Computed values

We ran DFT-PBEsol on Zn1 Zr1 (Pm-3m, no. 221) and found that its density of states within about 0.2 eV of the Fermi level is 0.279 states/eV per atom, its shear modulus (Hill average) is 49.92 GPa, its Young's modulus (Hill average) is 131.3 GPa, its elastic constant C11 is 153.2 GPa, its elastic constant C12 is 101.3 GPa and its elastic constant C44 is 77.22 GPa.
When Al1 Cu1 Ru1 (I4mm, no. 107) is calculated with DFT-PBE, the density of states within about 0.2 eV of the Fermi level is 0.981 states/eV per atom and the mean Fermi velocity is 2.939 10⁵ m/s.
We ran vdW-DF-cx on AlB2 (P6/mmm) and found that its density of states within about 0.2 eV of the Fermi level is 0.124 states/eV per atom, its Drude plasma energy (mean over directions) is 8.990 eV, its Drude plasma energy (in the basal plane) is 8.315 eV, its Drude plasma energy (along c) is 10.21 eV, its resistivity times mean free path, ρλ (mean over directions) is 9.080 10⁻¹⁶ Ω m² and its resistivity times mean free path, ρλ (in the basal plane) is 10.93 10⁻¹⁶ Ω m².
When rock-salt HfC (Fm-3m) is calculated with BLYP, the density of states within about 0.2 eV of the Fermi level is 0.139 states/eV per atom.
When CuAuSn (I4/mmm) is calculated with WC, the density of states within about 0.2 eV of the Fermi level is 0.298 states/eV per atom.
We ran DFT-PBE on ThCr2Si2-type LaIr2Si2 and found that its density of states within about 0.2 eV of the Fermi level is 0.387 states/eV per atom.
When Mo1 P3 Ta1 Ti1 (P3m1, no. 156) is calculated with DFT-PBEsol, the density of states within about 0.2 eV of the Fermi level is 0.382 states/eV per atom, the shear modulus (Hill average) is 113.6 GPa, the Young's modulus (Hill average) is 285.0 GPa, the elastic constant C11 is 268.1 GPa, the elastic constant C12 is 113.6 GPa and the elastic constant C13 is 159.8 GPa.
We ran DFT-PBEsol on C2 Hf1 Mo1 V1 (R3m, no. 160) and found that its density of states within about 0.2 eV of the Fermi level is 0.313 states/eV per atom, its shear modulus (Hill average) is 140.9 GPa, its Young's modulus (Hill average) is 353.5 GPa, its elastic constant C11 is 448.3 GPa, its elastic constant C12 is 111.3 GPa and its elastic constant C13 is 146.6 GPa.
We ran rSCAN on V1 Zn3 (Pm-3m, no. 221) and found that its density of states within about 0.2 eV of the Fermi level is 0.469 states/eV per atom and its mean Fermi velocity is 3.831 10⁵ m/s.
When niccolite (NiAs) is calculated with SCAN, the density of states within about 0.2 eV of the Fermi level is 0.462 states/eV per atom and the mean Fermi velocity is 6.595 10⁵ m/s.
When Pt2Si (I4/mmm) is calculated with DFT-PBEsol, the density of states within about 0.2 eV of the Fermi level is 0.249 states/eV per atom, the mean Fermi velocity is 10.55 10⁵ m/s, the Drude plasma energy (mean over directions) is 7.264 eV, the Drude plasma energy (in the basal plane) is 6.076 eV, the Drude plasma energy (along c) is 9.190 eV and the resistivity times mean free path, ρλ (mean over directions) is 10.72 10⁻¹⁶ Ω m².
When Al2 Ta1 Ti1 (I4/mmm, no. 139) is calculated with DFT-r2SCAN, the density of states within about 0.2 eV of the Fermi level is 0.545 states/eV per atom, the mean Fermi velocity is 4.795 10⁵ m/s, the Drude plasma energy (mean over directions) is 4.985 eV, the Drude plasma energy (in the basal plane) is 4.982 eV, the Drude plasma energy (along c) is 4.990 eV and the resistivity times mean free path, ρλ (mean over directions) is 11.16 10⁻¹⁶ Ω m².
When Ag1 Au1 Pd2 Sn1 (P3m1, no. 156) (using the Pd2AuInSn cell parameters) is calculated with DFT-r2SCAN, the density of states within about 0.2 eV of the Fermi level is 0.392 states/eV per atom, the Drude plasma energy (mean over directions) is 6.174 eV, the Drude plasma energy (in the basal plane) is 6.630 eV, the Drude plasma energy (along c) is 5.142 eV, the resistivity times mean free path, ρλ (mean over directions) is 11.36 10⁻¹⁶ Ω m² and the resistivity times mean free path, ρλ (in the basal plane) is 10.12 10⁻¹⁶ Ω m².
We ran RPBE on epsilon-TiH2 (I4/mmm, no. 139) (under +3.38% shear between [001] and [110]) and found that its density of states within about 0.2 eV of the Fermi level is 0.414 states/eV per atom, its mean Fermi velocity is 2.279 10⁵ m/s, its Drude plasma energy (mean over directions) is 2.984 eV, its resistivity times mean free path, ρλ (mean over directions) is 15.83 10⁻¹⁶ Ω m², its energy relative to the unstrained cell is 0.259 meV/atom and its shear stress is 0.520 GPa.
When Cu2 Ir1 Nb1 (P4/mmm, no. 123) is calculated with DFT (LDA), the density of states within about 0.2 eV of the Fermi level is 0.924 states/eV per atom and the mean Fermi velocity is 3.499 10⁵ m/s.
When N1 V3 (P6322, no. 182) (using the Ni3N cell parameters) is calculated with DFT-PBEsol, the density of states within about 0.2 eV of the Fermi level is 1.078 states/eV per atom.